DFT results

* the gas-phase reaction Pt(acac)2 + H2O → Pt(OH)(acac) + Hacac, acac: acetylacetonato: ωB97M(2)//PBE0-D3(BJ) (remark: not checked against measurements) reaction enthalpy at 298 K 213.9 kJ/mol
* gas-phase reaction cyclo[C(CH2CH3)(SiH3)CHCHCHCH] → EtCp + SiH3: PBE0-D3(BJ) (remark: not checked against measurements) reaction enthalpy at 298 K 265.2 kJ/mol, reaction entropy at 298 K and 1 bar 178 J/(mol K)
* Al(CH3)2Cl + HCl → Al(CH3)Cl2 + CH4 (gas-phase protonolysis): r2SCAN-D4//ωB97X-D3(BJ) reaction enthalpy at 298 K -161.3 kJ/mol
* the gas-phase reaction CH2CHOH → C2H2 + H2O: rev-vdW-DF2//PBE0-D3(BJ) (remark: not checked against measurements) reaction enthalpy at 298 K 136.2 kJ/mol